Compound, Method, DOS within ~0.2 eV of EF [states/eV per atom], Fermi-surface average of vF [10⁵ m/s]
base-centered orthorhombic (BCO) NiTi, DFT (PBE), 0.745, 1.966